First-principles data

We ran WC on TaZnAl2 (space group P4/mmm, #123) and found that its D(E) averaged from about 0.2 eV below to about 0.2 eV above EF is 0.446 states/eV per atom and its avg. Fermi velocity vF is 5.982 10⁵ m/s.